First-principles data

rev-vdW-DF2 predicts that CO adsorbed on Rh(211) with an C precoverage of 5.6 nm⁻² (1.07 nm² cell) (remark: the surface itself rearranges; the layer has a lower arrangement that the search missed) has a minimum bond length from adsorbed-species carbon to surface rhodium of 2.00 angstrom and an intramolecular C–O bond length of the adsorbed species of 1.17 angstrom.